First-principles data

1. In-Ga-Zn oxide (amorphous, 3:2:1 metal atomic ratio), nearest metal to an H on metal at interstitial H (charge -1): HSE06 on r2SCAN geometries (remark: such values missed their lab check, which had only other elements; a learned potential made the glass; some sites aren't minima in HSE06; some sites include a lasting rearrangement of the glass; most sites probably have a lower form) size of the quadrupole coupling C_Q of ¹¹⁵In (mean over 16 sites where that is In) 292 MHz, size of the quadrupole coupling C_Q of ¹¹⁵In (lowest of 16 sites where that is In) 181 MHz, size of the quadrupole coupling C_Q of ¹¹⁵In (highest of 16 sites where that is In) 496 MHz, scatter (1σ) of the size of the quadrupole coupling C_Q of ¹¹⁵In (over 16 sites where that is In) 103 MHz, size of the quadrupole coupling C_Q of ¹¹⁵In (mean over the 5 sites where it's bonded to 4 O and 1 H) 326 MHz, size of the quadrupole coupling C_Q of ¹¹⁵In (mean over the 10 sites where it's bonded to 5 O and 1 H) 286 MHz
2. amorphous In-Ga mixed oxide with a molar In-to-Ga ratio of 3:1, metal with a share of the trapped electrons at interstitial H (charge -1; with two electrons trapped on metals): HSE06 on r2SCAN geometries (remark: such values missed their lab check, which had only other elements; a learned potential made the glass; most sites may ionize in a larger cell; some sites aren't minima in HSE06; most sites include a lasting rearrangement of the glass; most sites are probably less stable than at charge +1) size of the quadrupole coupling C_Q of ¹¹⁵In (mean over the 13 sites where it's bonded to 5 O) 217 MHz
3. amorphous InGaZnO<sub>4</sub> (a-InGaZnO<sub>4</sub>), metal with a share of the trapped electrons at an O vacancy holding one H (charge -1; with two electrons trapped on metals): LAK on r2SCAN geometries (remark: such values missed their lab check, which had only other elements; a learned potential made the glass; most sites may ionize in a larger cell; some sites aren't minima in HSE06; some sites include a lasting rearrangement of the glass; most sites are probably less stable than at charge +1) size of the quadrupole coupling C_Q of ¹¹⁵In (mean over the 4 sites where it's bonded to 4 O and 1 H) 206 MHz, size of the quadrupole coupling C_Q of ¹¹⁵In (mean over the 8 sites where it's bonded to 5 O) 215 MHz
4. amorphous In-Zn mixed oxide with a molar In-to-Zn ratio of 2:1, metal atom (of those within 4 Å) whose 1s level changes most at an O vacancy (charge +2): HSE06 on r2SCAN geometries (remark: such values missed their lab check, which had only other elements; a learned potential made the glass; some sites aren't minima in HSE06; some sites include a lasting rearrangement of the glass) size of the quadrupole coupling C_Q of ¹¹⁵In (mean over the 3 sites where it's bonded to 6 O) 211 MHz
5. amorphous In-Ga-Zn oxide (In:Ga:Zn = 2:3:1), metal atom (of those within 4 Å) whose 1s level changes most at an O vacancy (charge +2): LAK on r2SCAN geometries (remark: such values missed their lab check, which had only other elements; a learned potential made the glass; some sites include a lasting rearrangement of the glass) size of the quadrupole coupling C_Q of ¹¹⁵In (mean over 14 sites where that is In) 282 MHz, size of the quadrupole coupling C_Q of ¹¹⁵In (lowest of 14 sites where that is In) 178 MHz, size of the quadrupole coupling C_Q of ¹¹⁵In (highest of 14 sites where that is In) 654 MHz, scatter (1σ) of the size of the quadrupole coupling C_Q of ¹¹⁵In (over 14 sites where that is In) 117 MHz, size of the quadrupole coupling C_Q of ¹¹⁵In (mean over the 4 sites where it's bonded to 4 O) 358 MHz, size of the quadrupole coupling C_Q of ¹¹⁵In (mean over the 9 sites where it's bonded to 5 O) 245 MHz
6. amorphous In-Ga-Zn oxide (In:Ga:Zn = 2:1:3), metal with a share of the trapped electrons at an O vacancy holding one H (charge -1; with two electrons trapped on metals): r2SCAN (remark: such values missed their lab check, which had only other elements; a learned potential made the glass; most sites may ionize in a larger cell; some sites aren't minima in HSE06; some sites include a lasting rearrangement of the glass; most sites are probably less stable than at charge +1) size of the quadrupole coupling C_Q of ¹¹⁵In (mean over the 4 sites where it's bonded to 5 O) 285 MHz
7. In-Ga-Zn oxide (amorphous, 1:1:2 metal atomic ratio), metal with a share of the trapped electrons at an O vacancy (charge 0): HSE06 on r2SCAN geometries (remark: such values missed their lab check, which had only other elements; a learned potential made the glass; some sites may ionize in a larger cell; some sites aren't minima in HSE06; some sites include a lasting rearrangement of the glass) size of the quadrupole coupling C_Q of ¹¹⁵In (mean over 17 sites where that is In) 275 MHz, size of the quadrupole coupling C_Q of ¹¹⁵In (lowest of 17 sites where that is In) 95 MHz, size of the quadrupole coupling C_Q of ¹¹⁵In (highest of 17 sites where that is In) 458 MHz, scatter (1σ) of the size of the quadrupole coupling C_Q of ¹¹⁵In (over 17 sites where that is In) 108 MHz, size of the quadrupole coupling C_Q of ¹¹⁵In (mean over the 12 sites where it's bonded to 4 O) 283 MHz, size of the quadrupole coupling C_Q of ¹¹⁵In (mean over the 3 sites where it's bonded to 5 O) 187 MHz
8. In-Ga-Zn oxide (amorphous, 5:1:6 metal atomic ratio), metal with a share of the trapped electrons at interstitial H (charge -1; with two electrons trapped on metals): LAK on r2SCAN geometries (remark: such values missed their lab check, which had only other elements; a learned potential made the glass; most sites may ionize in a larger cell; some sites aren't minima in HSE06; most sites include a lasting rearrangement of the glass; most sites are probably less stable than at charge +1) size of the quadrupole coupling C_Q of ¹¹⁵In (mean over the 6 sites where it's bonded to 5 O) 285 MHz
9. In-Ga-Zn oxide (amorphous, 5:1:3 metal atomic ratio), metal with a share of the trapped electrons at interstitial H (charge -1; with two electrons trapped on metals): r2SCAN (remark: such values missed their lab check, which had only other elements; a learned potential made the glass; most sites may ionize in a larger cell; some sites aren't minima in HSE06; most sites include a lasting rearrangement of the glass; most sites are probably less stable than at charge +1) size of the quadrupole coupling C_Q of ¹¹⁵In (mean over the 7 sites where it's bonded to 5 O) 202 MHz
10. amorphous In-Zn mixed oxide with a molar In-to-Zn ratio of 5:1, metal with a share of the trapped electrons at an O vacancy (charge 0): LAK on r2SCAN geometries (remark: such values missed their lab check, which had only other elements; a learned potential made the glass; most sites may ionize in a larger cell; some sites aren't minima in HSE06; some sites include a lasting rearrangement of the glass) size of the quadrupole coupling C_Q of ¹¹⁵In (mean over the 7 sites where it's bonded to 5 O) 229 MHz
11. In-Ga-Zn oxide (amorphous, 1:3:2 metal atomic ratio), metal atom (of those within 4 Å) whose 1s level changes most at interstitial H (charge +1): LAK on r2SCAN geometries (remark: such values missed their lab check, which had only other elements; a learned potential made the glass; some sites include a lasting rearrangement of the glass) size of the quadrupole coupling C_Q of ¹¹⁵In (mean over 5 sites where that is In) 218 MHz, size of the quadrupole coupling C_Q of ¹¹⁵In (lowest of 5 sites where that is In) 112 MHz, size of the quadrupole coupling C_Q of ¹¹⁵In (highest of 5 sites where that is In) 290 MHz, scatter (1σ) of the size of the quadrupole coupling C_Q of ¹¹⁵In (over 5 sites where that is In) 77 MHz